First-principles data

Calculations on Sn4GeTe5 [I4/mmm] with r2SCAN yield an a of 4.458 Å, a c-axis length of 31.48 Å, a calculated density of 6.294 g cm⁻³, an avg. NN distance r$_{NN}$ of 3.097 Å, a shortest Te–neighbor distance in the first coordination shell of 3.025 Å and a longest Te bond length in the first coordination shell of 3.250 Å.
With r2SCAN, we obtain for Au2MnGeSe4 [I-42m] an E$_{form}$ of -0.26 eV atom⁻¹.
Calculations on NaScSe$_{2}$ [P3m1] (using the CuScSe$_{2}$ cell parameters) with TASK (remark: doubtful) yield a CBM effective mass of 1.24 m0.
With PET-MAD-S 1.6 (machine-learned potential), we obtain for Al$_{2}$MoTi$_{3}$ [Cmmm] (under biaxial strain of -1.5% in the (100) plane) an energy difference ΔE with respect to the unstrained lattice of 5.605 meV per atom and a half-trace of the in-plane stress tensor (compression negative) of -3.893 GPa.
With OFR2, we obtain for Hf$_{6}$NO [R$\bar{3}$] a density of states within about 0.4 eV of the Fermi energy of 0.523 states/eV per atom.
Calculations on Al$_{3}$Ga$_{5}$N$_{4}$Sb$_{4}$ [R3m] with SevenNet-0 (machine-learned potential) yield a V/N of 18.2 Å³ per atom.
With PBEsol+DMFT, we obtain for Co$_{2}$Fe$_{3}$ [P$\bar{3}$m1] (under biaxial strain of -1.5% in the (0001) plane) a calculated energy gap of 0.00 eV.
With r2SCAN, we obtain for In7AlAs8 [Amm2] an E$_{form}$ of -0.41 eV atom⁻¹.
With r2SCAN, we obtain for Al$_{6}$Eu$_{2}$MgZn [C222] a net magnetic moment μ of 1.40 μB/atom.
With PET-OMAD-S+D3(BJ) (machine-learned potential), we obtain for GaS [R-3m] (-1.2% uniaxial strain along [11-20]) an energy difference ΔE with respect to the unstrained lattice of 0.986 meV per atom and a uniaxial stress σ (positive in tension) of -1.276 GPa.
Calculations on Au$_{3}$PdSn$_{6}$ [P3m1] (under biaxial strain of -2.4% in the (0001) plane) with TASK (remark: doubtful: the average over energy may be far from the value at the Fermi level itself, and can even change the other way) yield a density of states within about 0.2 eV of the Fermi energy of 0.380 states/eV per atom.
With HISS, we obtain for Ag$_{2}$Co$_{5}$Ir [Amm2] (+1% axial strain in the [001] direction) a net magnetic moment μ of 1.35 μB/atom.
With r2SCAN, we obtain for RaSnH6 [R-3] a V/N of 13.6 Å³ per atom.
With PBE0@PBE, we obtain for hexagonal Bi$_{2}$Ge$_{2}$Te$_{5}$ a calculated energy gap of 1.56 eV.
Calculations on hexagonal palladium monotelluride with PBEsol yield a density of states within about 0.2 eV of the Fermi energy of 0.508 states/eV per atom, an average band velocity magnitude at E$_{F}$ of 5.910 10⁵ m/s, a Voigt–Reuss–Hill shear modulus of 23.76 GPa, a Hill-averaged Young's modulus of 66.76 GPa, an elastic stiffness coefficient c$_{11}$ of 152.5 GPa and an elastic stiffness coefficient c$_{12}$ of 114.9 GPa.
Calculations on AuPd$_{2}$Ta [I4/mmm] (using the TaPd$_{2}$Cu cell parameters) with PET-OMat-S (machine-learned potential) yield a Voigt–Reuss–Hill shear modulus of 95.20 GPa, a Hill-averaged Young's modulus of 257.5 GPa, an elastic stiffness coefficient c$_{11}$ of 362.9 GPa, an elastic stiffness coefficient c$_{12}$ of 266.1 GPa, an elastic stiffness coefficient c$_{13}$ of 239.1 GPa and an elastic stiffness coefficient c$_{33}$ of 401.0 GPa.
Calculations on C$_{4}$H$_{10}$N$_{2}$O$_{4}$ [Pccn] (under biaxial strain of +1% in the (010) plane) with PET-MAD-S 1.6+D3(BJ) (machine-learned potential) yield an energy difference ΔE with respect to the unstrained lattice of 0.127 meV per atom and a half-trace of the in-plane stress tensor (compression negative) of 0.245 GPa.
With r2SCAN, we obtain for Co$_{2}$Ga$_{3}$Ni [P4/mmm] (under biaxial strain of -1.5% in the (001) plane) a density of states within about 0.2 eV of the Fermi energy of 0.377 states/eV per atom, an energy difference ΔE with respect to the unstrained lattice of 1.187 meV per atom and a half-trace of the in-plane stress tensor (compression negative) of -1.569 GPa.
With r2SCAN+D3(BJ), we obtain for C$_{20}$H$_{10}$N$_{4}$S$_{2}$ [P$\bar{1}$] (P = 2 GPa) a calculated energy gap of 0.60 eV.
Calculations on HfInZr$_{4}$ [Cmmm] with PBEsol yield a density of states within about 0.2 eV of the Fermi energy of 1.109 states/eV per atom, a Voigt–Reuss–Hill shear modulus of 36.33 GPa, a Hill-averaged Young's modulus of 97.60 GPa, a polycrystalline Poisson's ratio ν (Hill average) of 0.343, a longitudinal wave velocity of the polycrystalline aggregate of 4.262 km/s and a transverse sound velocity v$_{t}$ of the polycrystalline aggregate of 2.082 km/s.
Calculations on MnPd$_{4}$Pt [C2/m] with mTASK yield a net magnetic moment μ of 0.00 μB/atom.
Calculations on HgK$_{4}$P$_{2}$ [R$\bar{3}$m] with PBEsol yield a CBM effective mass of 0.29 m0.
Calculations on Y4AuAl3 [Pmm2] with PBEsol yield a density of states within about 0.2 eV of the Fermi energy of 0.914 states/eV per atom.
With HSE06, we obtain for BeSe$_{2}$ [Pnnm] (P = 2 GPa) an a of 4.833 Å, a lattice parameter b of 5.839 Å, a c-axis length of 3.626 Å, a calculated density of 5.419 g cm⁻³, an avg. NN distance r$_{NN}$ of 2.371 Å and a shortest Se–neighbor distance in the first coordination shell of 2.351 Å.